Calculated properties

- CsCeTe4 (space group P4/nbm), U: 5, valence: 3: r2SCAN+U, with Ce³⁺ and U = 5 eV energy gap Eg including the 4f states at the r2SCAN+U level 0.56 eV